Computed values

Task: estimate the r2SCAN+rVV10 with HSE06 band edges result for Fd-3m LaMg2(111) on P63/mmc WSe2(0001) (remark: this method failed a lab check: a barrier's change between two metals on one substrate).
Answer: n-type barrier height 0.435 eV and p-type barrier height 0.980 eV

Q: What does r2SCAN+rVV10 with HSE06 band edges give for ZnO (101̄0) contacted by A15 W (100) (remark: this method failed a lab check: a barrier's change between two metals on one substrate)?
A: The n-type barrier height is 0.0699 eV and the p-type barrier height is 2.45 eV.
When W on ZnO is measured, the Schottky barrier for electrons is 0.49 eV ((0001) face, UV ozone cleaned, air exposed; ideality factor 3.2, I-V).

Task: estimate the r2SCAN+rVV10 with HSE06 band edges result for As₂Te₃ (001) contacted by ZrB₂ (101̄1) (remark: this method failed a lab check: a barrier's change between two metals on one substrate).
Answer: n-type barrier height 0.243 eV and p-type barrier height 0.423 eV

Q: What does r2SCAN+rVV10 with HSE06 band edges give for Ba₃GeO (010) contacted by Ca (100) (remark: this method failed a lab check: a barrier's change between two metals on one substrate)?
A: The n-type barrier height is 0.0501 eV and the p-type barrier height is 0.530 eV.

Task: estimate the r2SCAN+rVV10 with HSE06 band edges result for P-6m2 NbN(10-12) on P-43m Cu3TaTe4(100) (remark: this method failed a lab check: a barrier's change between two metals on one substrate).
Answer: n-type barrier height 0.502 eV and p-type barrier height 1.13 eV

Task: estimate the r2SCAN+rVV10 with HSE06 band edges result for Ca₂SiO₄ (100) contacted by PdTe (101̄0) (remark: this method failed a lab check: a barrier's change between two metals on one substrate).
Answer: n-type barrier height 3.91 eV and p-type barrier height 2.02 eV

Task: estimate the r2SCAN+rVV10 with HSE06 band edges result for MgNb₂O₆ (010) contacted by Ni₃Si (100), fit 2 (remark: this method failed a lab check: a barrier's change between two metals on one substrate).
Answer: n-type barrier height 1.28 eV and p-type barrier height 3.90 eV

Q: What does r2SCAN+rVV10 with HSE06 band edges give for BaTiF₆ (112̄0) contacted by ZrSi₂ (021), fit 3 (remark: this method failed a lab check: a barrier's change between two metals on one substrate)?
A: The n-type barrier height is 0.586 eV and the p-type barrier height is 6.05 eV.

Task: estimate the r2SCAN+rVV10 with HSE06 band edges result for Y₃Al₅O₁₂ (110) contacted by PtCoO₂ (011̄2) (remark: this method failed a lab check: a barrier's change between two metals on one substrate).
Answer: n-type barrier height 3.25 eV and p-type barrier height 2.99 eV

Q: What does r2SCAN+rVV10 with HSE06 band edges give for LaTaO₄ (001) contacted by Ti₂InN (0001) (remark: this method failed a lab check: a barrier's change between two metals on one substrate)?
A: The n-type barrier height is 1.13 eV and the p-type barrier height is 3.87 eV.

Task: estimate the r2SCAN with HSE06 band edges result for a Pd/Ge (110) Schottky contact.
Answer: n-type barrier height 0.693 eV and p-type barrier height -0.0406 eV
In experiments on Pd on Ge, the Schottky barrier for electrons is 0.529 eV (single crystal, (111) face, 2.5e+15 carriers per cm³, 298 K, Sb-doped n-type, mean of Gaussian distribution over contacts, effective barrier from non-ideal diodes, I-V).

Q: What does r2SCAN+rVV10 with HSE06 band edges give for Fm-3m Cu(111) on Fddd SrN6(113) (remark: this method failed a lab check: a barrier's change between two metals on one substrate)?
A: The n-type barrier height is 2.02 eV and the p-type barrier height is 2.89 eV.